Simulation summary

Hf$_4$BN$_2$ (Cmcm, orthorhombic); r2SCAN meta-GGA; lattice parameter a: 3.273 Å; b lattice parameter: 10.56 Å; unit cell dimension c: 11.02 Å
α-CuP$_2$O$_4$H$_4$, $\mathrm{Si_{P}}$ defect, 25% Si doping; r2SCAN+D3(BJ) (remark: doubtful); lattice parameter a: 7.006 Å; b lattice parameter: 5.291 Å; unit cell dimension c: 6.126 Å; relative change in volume per atom: -0.691 %
pyrite-type PtN$_2$, $\mathrm{Ir_{Pt}}$ defect, 1/8 substitution; r2SCAN meta-GGA; lattice parameter a: 4.833 Å; ⟨d⟩ from the doped site to its 6 NNs: 2.069 Å; relative change in volume per atom: 0.282 %
FeCo$_4$Ga$_5$ (P4/mmm, tetragonal); DFT (PBEsol); lattice parameter a: 2.843 Å; unit cell dimension c: 14.19 Å; density ρ: 9.271 g/cc; average nearest-neighbor distance: 2.451 Å; separation of the closest pair of atoms: 2.445 Å
wurtzite GaN (P63mc), Re substituting for Ga, 4.17% Re; r2SCAN meta-GGA; lattice parameter a: 3.196 Å; unit cell dimension c: 5.186 Å; ⟨d⟩ from the doped site to its 4 NNs: 2.027 Å; relative change in volume per atom: 0.883 %
Nb$_2$W$_3$Mo$_4$ (P$\bar{3}$m1, trigonal); r2SCAN meta-GGA; lattice parameter a: 4.492 Å; unit cell dimension c: 8.329 Å; density ρ: 12.79 g/cc; average nearest-neighbor distance: 2.735 Å; separation of the closest pair of atoms: 2.712 Å
Li4Pt3Si (R32), Sb substituting for Si, 1 in 4; r2SCAN meta-GGA; lattice parameter a: 7.004 Å; unit cell dimension c: 16.46 Å; ⟨d⟩ from the doped site to its 10 NNs: 2.705 Å; relative change in volume per atom: 3.231 %
Ca$_3$LaPd$_4$ (P4/mmm, tetragonal), $\mathrm{Ba_{La}}$ defect, 1/4 substitution; r2SCAN meta-GGA; lattice parameter a: 3.579 Å; unit cell dimension c: 14.08 Å; ⟨d⟩ from the doped site to its 8 NNs: 3.290 Å; relative change in volume per atom: 0.688 %